First-principles data

DFT (PBEsol) predicts that Co3MoGe4 (R3, #146) has a density of electronic states g(E) within roughly 0.4 eV on either side of the Fermi level of 0.863 states/eV per atom, a near-EF spin polarization of -4.29 % and a largest atomic spin magnetic moment of 0.120 Bohr magnetons. MACE-MPA-0 (machine-learned potential) gives In8AlGaP4Sb6 (C2) a cell volume per atom of 31 Å3/atom. r2SCAN meta-GGA predicts that the (110) face of Al4Y5La (P4/mmm, #123) (7.5 Å film) (remark: doubtful: the cell's symmetry or starting geometry may have kept it from a lower structure) has a γ_surf of 1.1 J/m2. optPBE-vdW predicts that the (11-20) face of ordered Ta0.5Nb0.5W2 (P-3m1, #164) (4.5 Å film) has a density of electronic states g(E) within roughly 0.2 eV on either side of the Fermi level of 1.141 states/eV per atom.